Simulation summary

1. OH-terminated amorphous SiO2 (4.1 OH nm⁻²), reaction O-H* + Hf(NO3)4 → O-Hf(NO3)3* + HNO3, 1.45 nm² supercell, gas pressure 10 Pa: transition-state theory on optB88-vdW//r2SCAN+rVV10 (remark: r2SCAN+rVV10 missed its lab check on sticking probabilities; one patch of a glass that a learned potential made; the slab has a lower form) log10 of the net turnover frequency in s⁻¹ at 150 °C, neglecting competing reactions 0.1, log10 of the net turnover frequency in s⁻¹ at 250 °C, neglecting competing reactions 1.6, log10 of the net turnover frequency in s⁻¹ at 350 °C, neglecting competing reactions 1.0, log10 of the net turnover frequency in s⁻¹ at 450 °C, neglecting competing reactions 0.6